Computed values

Zr2ZnSi (P4/mmm) | MACE-MPA-0 (machine-learned potential) | shear modulus (Hill average) 20.46 GPa | Young's modulus (Hill average) 57.69 GPa | elastic constant C11 125.5 GPa | elastic constant C12 92.05 GPa | elastic constant C13 91.64 GPa | elastic constant C33 170.9 GPa